Calculations on pyrochlore Pb2Ta2O7 in Fd-3m with MACE-MPA-0 (machine-learned potential) yield a volume of 14 Å³/atom.